TiSi2N4 in P63/mmc, no spin; r2SCAN+rVV10; mass per unit volume 3.72 g/cm^3; cohesive energy of the solid 6.13 eV per atom
Ca2NF in No. 141; r2SCAN+rVV10; mass per unit volume 3.12 g/cm^3; decomposition energy ΔEd (compound minus competing phases) -81 meV atom⁻¹; cohesive energy of the solid 4.85 eV per atom
LaThNi4 in No. 65; DFT-r2SCAN; mass per unit volume 9.35 g/cm^3; decomposition energy ΔEd (compound minus competing phases) 25 meV atom⁻¹; cohesive energy of the solid 5.07 eV per atom; electronic DOS g(EF) 0.45 per eV per atom
thortveitite-type In2Ge2O7 in No. 12; r2SCAN+rVV10; mass per unit volume 5.71 g/cm^3; decomposition energy ΔEd (compound minus competing phases) 33 meV atom⁻¹; cohesive energy of the solid 4.92 eV per atom